Simulation summary

1. surface reaction Al(CH3CH(CH2)CH3)(CH2CHCH2)(ads) → Al(CH2CHCH2)(ads) + CH3CH(CH2)CH3(ads) on RhAl(110), Al/Rh-terminated: r2SCAN+rVV10//rev-vdW-DF2 (remark: the same calculation in rev-vdW-DF2 missed its lab check) intrinsic activation energy of the surface step, from the adsorbed reactant 0.83 eV
2. the reaction cyclo[C(C(CH2)(CH3))CHCHC(CH3)(O)CHCH]* → cyclo[C(C(CH)(CH3))CHCHC(CH3)(O)CHCH]* + H* on Ru(10-11): RPBE//rev-vdW-DF2 intrinsic activation energy of the surface step, from the adsorbed reactant 0.75 eV
3. H-transfer step from adsorbed CH2CCCHCHC to the Rh(211) surface, CH2CCCHCHC* → CHCCCHCHC* + H*: RPBE//rev-vdW-DF2 intrinsic activation energy of the surface step, from the adsorbed reactant 0.86 eV
4. surface decomposition of SiH2F2* to SiH2F* + F* on the Si termination of TiSi2(111) in the C54 phase: optB88-vdW//rev-vdW-DF2 (remark: the same calculation in rev-vdW-DF2 missed its lab check) intrinsic activation energy of the surface step, from the adsorbed reactant 0.78 eV, TS energy vs. gas-phase reactant 0.45 eV
5. reaction Cu(dmap)2* → Cu(CH3N(CH3)CH2C(CH3)O)(dmap)* + H* on Al-terminated θ-CuAl2(001) precovered with 15.9 Al per nm², 1.83 nm² cell, dmap: 1-dimethylamino-2-propoxide: optB88-vdW//rev-vdW-DF2 (remark: the same calculation in rev-vdW-DF2 missed its lab check on clean surfaces' barriers; an adsorbed state may be short-lived) intrinsic activation energy of the surface step, from the adsorbed reactant 1.50 eV
6. Mo–I bond scission of MoI* to Mo* + I* over the Si termination of Mo3Si(110): rev-vdW-DF2 (remark: this method missed its lab check) intrinsic activation energy of the surface step, from the adsorbed reactant 0.90 eV
7. the reaction HCOOH* → HCO* + OH* on Mo(110): r2SCAN+rVV10//rev-vdW-DF2 (remark: the same calculation in rev-vdW-DF2 missed its lab check) intrinsic activation energy of the surface step, from the adsorbed reactant 0.28 eV, TS energy vs. gas-phase reactant -1.65 eV
8. elementary step Al(N(CH3)2)2Br* → Al(N(CH3)2)2* + Br* over the Al-terminated (110) surface of γ-TiAl: rev-vdW-DF2 (remark: this method missed its lab check) intrinsic activation energy of the surface step, from the adsorbed reactant 0.31 eV, TS energy vs. gas-phase reactant -2.56 eV